* NbN [P-6m2], Si migration by the vacancy mechanism, on N's site, paired with a vacancy of N: r²SCAN (remark: not checked against measurements) binding energy of the solute–vacancy pair (positive values mean binding) 0.38 eV
* bare Cu(111), inhibitor layer of methanesulfonic acid (bound by MeSO3H → CH3SO3* + ½ H2), 1.48 nm² cell: rev-vdW-DF2//r²SCAN+rVV10 (remark: r2SCAN+rVV10 missed its lab check on layers' densities and losses) coverage-dependent reaction energy per added molecule (4 to 4.7 molecules per nm²) -0.70 eV, coverage-dependent reaction energy per added molecule (4.7 to 5.4 molecules per nm²) -0.20 eV, coverage-dependent reaction energy per added molecule (5.4 to 6.1 molecules per nm²) 1.06 eV
* W₂C [P3̄1m, #162], Ni_{C} defect, the lowest of the inequivalent sites: r²SCAN (remark: not checked against measurements) Ni impurity formation energy, referenced to bulk Ni and diamond 3.52 eV
* 3C-SiC, V_{C}-O_{C}, 3C polytype, charge +1, spin 1/2, about Cs symmetry, nucleus: Si with 4 C at 1.88 to 1.89 Å, 3.05 Å from the atom with the most spin, mean of 2 alike: HSE06 (remark: the isotropic part lacks core polarization) weakest principal silicon-29 hyperfine coupling -13.8 MHz, ²⁹Si principal hyperfine coupling constant (intermediate in magnitude) -14.3 MHz, ²⁹Si HF tensor principal value A_ii (largest in magnitude) -21.2 MHz
* methyl-terminated OSG (SiCOH) with Me/Si = 1.0 (Si₂₂C₂₂O₃₃H₆₆ cell), reaction Si-O + H2O → Si-OH + H-O of one molecule with one Si-O bond, at one 1.62 Å bond picked for a low transition state, with the attacked Si bonded to 3 O and 1 C, and the leaving O to 2 Si at an angle of 152° to the bond: r²SCAN+rVV10 (remark: this method missed its lab check on reaction energies; the glass is a bond-switching model) reaction energy relative to the gas-phase molecule and the pristine glass (negative = exothermic) -0.04 eV
* TiCl₄* + AlH₃* -> AlH₃Cl* + TiCl₃* on γ-TiAl(110) with Al termination: RPBE//rev-vdW-DF2 (remark: this method puts whole depositions too far uphill; a bond is so stretched that an adsorbate may be little more than its pieces; may include the slab's own magnetism) reaction energy with each species adsorbed separately -0.34 eV
* V_Si on the Si/Y-terminated (001) surface of CrB-type YSi, ideal cut: RPBE (remark: the same calculation in r2SCAN missed its lab check on pure metals' adatoms; this ideal face wouldn't be stable in equilibrium) energy barrier to migration parallel to [100] 1.34 eV, sum of formation and migration energies for diffusion along [100], stoichiometric composition at 300 °C 2.26 eV, migration barrier across [100] 2.20 eV, Q_⊥ (E_f + E_m) for diffusion perpendicular to [100], stoichiometric crystal at 300 °C 3.12 eV
* dissociative electron ionisation of an isolated OsOCl₄ molecule giving neutral OsCl₄, O⁺ and 2 outgoing electrons: ωB97M-V//ωB97X-D3(BJ) (remark: not checked against measurements; a ground state's spin is unsure) thermochemical threshold at 0 K 18.25 eV